Compound  Theory  Average electron effective mass [m_e]
antifluorite K2SnCl6  WC  0.46